Simulation summary

When Al2CdMn [I4/mmm, No. 139] is calculated with DFT-HSE06 (remark: not the ground state; doubtful), the formation energy is 0.07 eV/atom.
We ran PET-OMAD-S (machine-learned potential) on BaAsP2 [P-1, No. 2] and found that its formation energy is -0.66 eV/atom.
When K2MgC2O6 [R-3m] is calculated with rSCAN, the formation energy is -2.10 eV/atom.
When Ag7Ge [Fm-3m, No. 225] is calculated with PET-OMAD-S (machine-learned potential), the formation energy is 0.03 eV/atom.
When ordered Sn0.625Ge0.375O [I4mm, No. 107] is calculated with DFT-PBEsol, the formation energy is -1.28 eV/atom.
We ran OFR2 on EuSe2 [I4/mmm, No. 139] (remark: doubtful: it includes the strain energy of another functional's geometry) and found that its formation energy is -1.54 eV/atom.
When Mn3PO7 [R3m] is calculated with DFT-HSE06 (remark: doubtful: it includes the strain energy of another functional's geometry), the formation energy is -1.94 eV/atom.
We ran DFT-PBEsol on CdZn4S3Se2 [I-4m2] and found that its formation energy is -0.71 eV/atom.
We ran r²SCAN-L on Co2Cr [Cmcm, No. 63] (remark: doubtful: it includes the strain energy of another functional's geometry) and found that its formation energy is 0.12 eV/atom.
When Cd5HfSc4 [P4/mmm, No. 123] is calculated with DFT-PBEsol, the formation energy is -0.25 eV/atom.
When SbB3N4 [Cm, No. 8] is calculated with PET-OMat-S (machine-learned potential), the formation energy is -0.53 eV/atom.
We ran PET-OMAD-S (machine-learned potential) on Zr3YN4 [P63/mmc, No. 194] and found that its formation energy is -1.95 eV/atom.
When Cu2W3Ta [Cmmm, No. 65] is calculated with DFT-r2SCAN, the formation energy is 0.23 eV/atom.
We ran SevenNet-l3i5 (machine-learned potential) on AuLi4Mn [Cmmm, No. 65] (remark: not the ground state) and found that its formation energy is -0.15 eV/atom.
We ran DFT-r2SCAN on BeRbP [P63/mmc, No. 194] and found that its formation energy is -0.50 eV/atom.
We ran DFT-r2SCAN on Ga2ZnTa [P4/mmm, No. 123] and found that its formation energy is -0.09 eV/atom.